First-principles data

Crystal & Case & Functional & Remark & d_TS(H–Cl) of the bond formed in the reaction [angstrom] & d_TS(Mo–O) of the bond formed in the reaction [angstrom] & O–H separation at the saddle point for the bond that breaks [angstrom] & Mo–Cl separation at the saddle point for the bond that breaks [angstrom] & Lower bound on the imaginary frequency of the transition state [cm-1] & ΔE_ZPE of the transition state with respect to the isolated reactants [eV] \\
\hline
methyl-functionalized amorphous SiO₂ (model of SiOCH) with 2.8 Si-CH₃/nm² and 1.4 OH/nm² & reaction O-H* + MoOCl4 → O-MoOCl3* + HCl, 1.45 nm² cell & r2SCAN+rVV10 & one patch of a glass that a learned potential made; the slab may have a lower form & 1.52 & 2.04 & 1.25 & 2.81 & 688 & -0.11 \\